Simulation summary

Crystal	Space group	Functional	Hole mass in the heaviest direction [mₑ]	Holes' distance to the next band at their edge [eV]	Holes' least distance to the next band, among the states near their edge [eV]	Distance from the holes' edge to the other spin's [eV]
CaCl2	Fm-3m	r2SCAN meta-GGA	1.00	0.48	0.32	0.00